{"compound": "WTi2VC4", "space_group": "R3m", "system": "(11-20) surface, 4.5 Å film", "method": "HSE12s", "WF [eV]": 4.30}
{"compound": "La5Si3O", "space_group": "Fmmm", "system": "S incorporated on the O sublattice, 1-in-4 replacement", "method": "hybrid DFT (HSE06)", "remark": "doubtful: the cells may differ in a second way, such as a distortion that only some of them made, so their differences needn't come from the stated change", "DOS within ~0.4 eV of EF [states/eV per atom]": 0.627}
{"compound": "FeTaTe2", "space_group": "P3m1", "system": "2D form, 3-layer stack", "method": "r2SCAN+D3(BJ)", "remark": "doubtful", "WF [eV]": 4.36}
{"compound": "Cu8Si", "space_group": "I4/mmm", "system": "(100) surface, 3.8 Å film", "method": "HSE12", "WF [eV]": 3.92}
{"compound": "Ga2Cu2Y", "space_group": "P4/nmm", "system": "neutral Ga vacancy (5-fold site), 30-atom supercell, elemental reference states", "method": "BEEF-vdW", "remark": "doubtful: it includes the strain energy of another functional's geometry", "E_form [eV]": 1.35}
{"compound": "potassium manganese chloride", "space_group": "P-1", "system": "Cr incorporated on the Mn sublattice, 1-in-6 replacement", "method": "DFT (r2SCAN)", "total spin magnetic moment of the cell [μ_B]": 1, "largest single-site spin moment (m_max) [μ_B]": 4.386}
{"compound": "SnPbSTe(010) surface", "space_group": "P21/m", "system": "6.5 Å thin film", "method": "DFT (r2SCAN)", "VBM depth below vacuum [eV]": 4.57}
{"compound": "MoPt2Si3", "space_group": "Pmc21", "system": "Co substituting for Pt (10-fold site), 1 in 8", "method": "SCAN+rVV10", "remark": "doubtful: it includes the strain energy of another functional's geometry", "energy of substitution [eV]": 0.81}
{"compound": "InGeS3", "system": "2D form", "method": "DFT (LDA)", "electron affinity [eV]": 4.79}
{"compound": "Al3B2As5(100) surface", "space_group": "I-4m2", "system": "3.7 Å thin film", "method": "hybrid DFT (HSE06)", "calculated E_gap [eV]": 2.07}
{"compound": "ScAsS", "space_group": "P4/nmm", "method": "hybrid DFT (HSE06)", "calculated E_LUMO − E_HOMO [eV]": 0.000}
{"compound": "InPd6Fe", "space_group": "P4/mmm", "system": "Tl incorporated on the In sublattice, 1-in-4 replacement", "method": "DFT (r2SCAN)", "DOS within ~0.4 eV of EF [states/eV per atom]": 0.651, "spin polarization ratio near the Fermi energy [%]": -17.70, "total spin magnetic moment of the cell [μ_B]": 18.54, "largest single-site spin moment (m_max) [μ_B]": 3.608}
{"compound": "Al6CuIr", "space_group": "P4/mmm", "system": "Mn incorporated on the Cu sublattice, 1-in-4 replacement", "method": "DFT (r2SCAN)", "energy of substitution [eV]": -0.70}
{"compound": "InPt7", "space_group": "Fm-3m", "system": "Cd incorporated on the In sublattice, 1-in-8 replacement", "method": "SG4", "remark": "doubtful", "energy of substitution [eV]": 0.59}
{"compound": "Sn3CdO4", "space_group": "P21/m", "system": "neutral O vacancy (site 4 of 4), 32-atom supercell, elemental reference states", "method": "MACE-MPA-0 (machine-learned potential)", "remark": "doubtful: it includes the strain energy of another functional's geometry", "E_form [eV]": 3.74}
{"compound": "NiPt6W", "space_group": "P4/mmm", "system": "neutral Ni vacancy, 32-atom supercell, elemental reference states", "method": "DFT-PBEsol", "E_form [eV]": 0.63}